First-principles data

Task: estimate the PBE0@PBE result for RbAgO [P4/nmm].
Answer: calculated band gap 2.3 eV